1. orthorhombic hafnium disilicide (HfSi₂) (Cmcm), off-stoichiometric, +0.2 at.% Si: r²SCAN + dilute-defect thermodynamics (remark: this method missed its lab check on diffusion in compounds; a lower path may exist) effective activation energy for diffusion via Hf vacancies along the b axis at 300 °C (formation + migration) 6.36 eV, effective activation energy for diffusion via Hf interstitials along the b axis at 300 °C (formation + migration) 11.33 eV